[GGA-PBEsol] Al1 O3 Si1 in P-31m: elastic stiffness c13 = 73.41 GPa, elastic stiffness c33 = 239.7 GPa, elastic stiffness c44 = 58.96 GPa, ν (Hill average) = 0.261, longitudinal sound velocity vl (polycrystalline) = 9.328 km/s, transverse sound velocity vt of the polycrystalline aggregate = 5.303 km/s